* Nb3AsTe3 [#176]: r2SCAN unscreened plasma energy of free electrons 1.63 eV, least unscreened plasma energy over polarisations 1.25 eV, lowest plasmon 19.18 eV, sunlight absorbed by an opaque piece 55 %, daylight through a 10 nm film 35 %, width of hyperbolic range 0.00 eV
* Ti2FePt [P4/mmm]: r2SCAN unscreened plasma energy of free electrons 4.55 eV, least unscreened plasma energy over polarisations 2.00 eV, lowest plasmon 13.58 eV, plasmonic quality −ε1/ε2 at 633 nm 0.05, sunlight absorbed by an opaque piece 40 %, daylight through a 10 nm film 27 %
* NbW2Mo3 [#74]: r2SCAN unscreened plasma energy of free electrons 7.27 eV, least unscreened plasma energy over polarisations 7.16 eV, lowest plasmon 10.82 eV, plasmonic quality −ε1/ε2 at 633 nm 0.05, sunlight absorbed by an opaque piece 35 %, daylight through a 10 nm film 16 %
* Ti4CoPd3 [#123]: r2SCAN unscreened plasma energy of free electrons 3.86 eV, least unscreened plasma energy over polarisations 3.10 eV, lowest plasmon 11.53 eV, plasmonic quality −ε1/ε2 at 633 nm 0.20, sunlight absorbed by an opaque piece 39 %, daylight through a 10 nm film 32 %